Relaxed structures from a DFT study of the aqueous equilibrium [Sb(C6H6O7)(OH)(H2O)] ⇌ [Sb(C6H4O7)(H2O)2]⁻ + H⁺; ligand, in any protonation state: citrate

They can include metastable forms and fragments. Learned potentials proposed many of the starting structures.

A dissolved species (6 C, 8 H, 9 O and 1 Sb atoms, charge -1, singlet), relaxed in B3LYP-D4 in a continuum of water:
24
pbc="F F F"
Sb -1.683 -1.386 0.3
O -0.623 0.298 0.071
C 0.703 0.048 -0.365
C 1.585 1.192 0.122
C 1.66 1.364 1.647
O 2.242 2.398 2.063
O 1.171 0.469 2.403
C 0.693 -0.047 -1.906
C -0.285 -1.039 -2.539
O -0.184 -1.269 -3.748
O -1.216 -1.609 -1.825
C 1.225 -1.307 0.184
O 0.296 -2.143 0.562
O 2.419 -1.589 0.182
H 1.215 2.133 -0.314
H 2.613 1.059 -0.249
H 1.696 -0.274 -2.295
H 0.416 0.945 -2.301
O -3.387 0.365 -0.279
O -1.18 -0.767 2.618
H -3.036 1.258 -0.12
H -4.185 0.298 0.272
H -0.322 -0.253 2.539
H -1.833 -0.146 2.98

A dissolved species (6 C, 8 H, 9 O and 1 Sb atoms, charge -1, singlet), relaxed in B3LYP-D4 in a continuum of water:
24
pbc="F F F"
Sb -2.388 0.156 -0.011
O -0.391 0.27 -0.384
C 0.421 -0.671 0.302
C 1.572 -1.08 -0.644
C 2.342 0.075 -1.26
O 1.643 1.152 -1.597
O 3.54 0.019 -1.493
C 0.965 -0.056 1.602
C -0.082 0.47 2.587
O 0.338 0.944 3.667
O -1.316 0.404 2.274
C -0.409 -1.942 0.624
O -1.683 -1.852 0.395
O 0.135 -2.952 1.067
H 1.15 -1.644 -1.494
H 2.283 -1.734 -0.127
H 1.626 0.787 1.346
H 1.591 -0.792 2.13
O -1.988 2.53 -0.775
O -2.586 -0.375 -1.979
H 0.698 1.031 -1.271
H -1.233 2.572 -1.386
H -2.746 2.861 -1.285
H -3.484 -0.173 -2.288

A dissolved species (6 C, 6 H, 8 O and 1 Sb atoms, charge -1, singlet), relaxed in B3LYP-D4 in a continuum of water:
21
pbc="F F F"
Sb 1.959 -1.666 0.328
O 0.051 -1.138 -0.178
C -0.284 0.191 0.218
C -0.893 0.206 1.631
C -0.029 -0.348 2.763
O 1.086 -0.906 2.477
O -0.466 -0.237 3.927
C -1.329 0.747 -0.77
C -0.964 0.685 -2.239
O -0.309 -0.398 -2.643
O -1.284 1.547 -3.041
C 0.996 1.076 0.193
O 2.132 0.428 0.145
O 0.929 2.298 0.228
H -1.818 -0.392 1.603
H -1.189 1.232 1.896
H -1.58 1.783 -0.514
H -2.246 0.144 -0.656
O 2.315 -1.817 -1.681
H -0.083 -0.954 -1.842
H 3.007 -2.479 -1.844

A dissolved species (6 C, 10 H, 10 O and 1 Sb atoms, charge -1, singlet), relaxed in B3LYP-D4 in a continuum of water:
27
pbc="F F F"
Sb 0.846 2.13 0.236
O 1.115 0.144 0.55
C 0.273 -0.921 0.194
C -1.172 -0.441 -0.137
C -1.723 0.542 0.881
O -1.117 1.699 0.989
O -2.718 0.279 1.559
C 0.29 -1.878 1.42
C -0.723 -3.008 1.522
O -0.951 -3.742 0.456
O -1.285 -3.258 2.585
C 0.843 -1.601 -1.09
O 0.38 -2.746 -1.393
O 1.699 -0.997 -1.772
H -1.85 -1.298 -0.212
H -1.155 0.07 -1.109
H 1.291 -2.338 1.486
H 0.161 -1.256 2.315
O 2.831 1.383 -1.189
O -0.042 2.129 -1.578
O -0.587 4.57 0.411
H -0.415 -3.372 -0.365
H 2.942 1.856 -2.029
H 2.454 0.487 -1.422
H 0.612 2.276 -2.28
H -1.514 4.282 0.423
H -0.485 5.008 -0.449

A dissolved species with 12 outer waters (6 C, 32 H, 21 O and 1 Sb atoms, charge -1, singlet), relaxed in B3LYP-D4 in a continuum of water:
60
pbc="F F F"
Sb -1.078 0.174 -0.483
O 0.819 0.789 -0.81
C 1.845 0.045 -0.192
C 3.044 -0.03 -1.183
C 3.136 1.258 -1.968
O 2.549 1.296 -3.15
O 3.715 2.253 -1.539
C 2.257 0.687 1.153
C 1.189 0.597 2.24
O 1.558 0.496 3.441
O -0.031 0.63 1.892
C 1.369 -1.404 0.084
O 0.123 -1.629 -0.125
O 2.16 -2.26 0.504
H 2.897 -0.869 -1.873
H 3.982 -0.181 -0.635
H 2.465 1.754 0.971
H 3.182 0.228 1.524
O -1.52 2.226 -1.563
O -1.225 -0.686 -2.367
H 1.996 0.463 -3.373
H -0.81 2.584 -2.174
H -2.318 2.016 -2.112
H -1.95 -0.256 -2.857
O -1.876 -1.025 2.942
H -1.193 -0.417 2.56
H -1.603 -1.059 3.882
O -2.904 -2.796 -1.18
H -2.225 -2.293 -1.671
H -2.518 -2.969 -0.286
O 0.609 -4.386 1.456
H 0.715 -5.138 0.854
H 1.191 -3.681 1.085
O 2.172 4.613 -1.502
H 2.813 3.871 -1.551
H 2.619 5.359 -1.93
O -4.145 0.134 1.868
H -3.376 -0.295 2.316
H -4.915 -0.115 2.401
O -2.025 -3.358 1.397
H -1.961 -2.549 1.954
H -1.114 -3.728 1.395
O -0.26 -0.585 5.241
H -0.565 0.12 5.831
H 0.366 -0.14 4.617
O -4.557 -0.579 -0.805
H -4.012 -1.394 -0.926
H -4.394 -0.311 0.129
O 4.182 0.588 4.197
H 3.234 0.554 3.911
H 4.144 0.675 5.161
O 1.056 -0.712 -3.767
H 0.192 -0.687 -3.262
H 0.813 -0.674 -4.704
O -3.657 1.077 -2.772
H -4.413 1.505 -3.2
H -4.038 0.52 -2.04
O 0.373 3.271 -3.123
H 0.915 3.867 -2.551
H 1.003 2.558 -3.335

A dissolved species with 12 outer waters (6 C, 32 H, 21 O and 1 Sb atoms, charge -1, singlet), relaxed in B3LYP-D4 in a continuum of water:
60
pbc="F F F"
Sb -0.826 -0.765 -1.545
O 0.331 0.854 -1.264
C 1.659 0.704 -1.732
C 2.563 1.601 -0.888
C 2.607 1.263 0.604
O 3.229 2.063 1.351
O 2.039 0.206 1.019
C 1.699 1.106 -3.221
C 0.698 0.418 -4.147
O 0.837 0.592 -5.372
O -0.27 -0.298 -3.678
C 2.132 -0.77 -1.619
O 1.175 -1.643 -1.509
O 3.32 -1.074 -1.699
H 2.228 2.643 -0.997
H 3.595 1.565 -1.27
H 2.704 0.962 -3.645
H 1.48 2.185 -3.284
O -2.467 0.896 -1.173
O -0.435 -0.817 0.792
H -2.162 1.685 -0.652
H -3.116 0.43 -0.572
H 0.465 -0.392 0.859
H -1.052 -0.213 1.308
O -1.96 0.806 2.223
H -1.374 0.94 3.006
H -1.929 1.645 1.703
O -1.577 -4.315 -1.192
H -1.81 -5.253 -1.252
H -0.645 -4.3 -0.852
O -3.947 -0.434 0.64
H -3.645 -1.374 0.595
H -3.423 -0.059 1.377
O 1.729 -0.822 3.512
H 1.954 -0.401 2.642
H 1.265 -1.646 3.256
O -1.057 -0.502 -7.038
H -0.397 -0.129 -6.403
H -1.712 -0.94 -6.475
O -0.075 1.062 4.194
H -0.269 1.05 5.144
H 0.563 0.312 4.032
O 0.381 4.281 0.992
H 0.766 3.884 1.818
H 1.052 4.13 0.309
O 1.511 3.148 3.199
H 0.941 2.443 3.581
H 2.191 2.672 2.667
O 0.97 -4.089 -0.205
H 1.19 -3.253 -0.67
H 0.783 -3.808 0.718
O -1.88 2.943 0.497
H -2.595 3.593 0.566
H -1.032 3.451 0.635
O -3.054 -3.044 0.739
H -2.528 -3.486 0.026
H -2.469 -3.053 1.512
O 0.265 -2.987 2.298
H -0.469 -3.421 2.759
H -0.144 -2.25 1.782
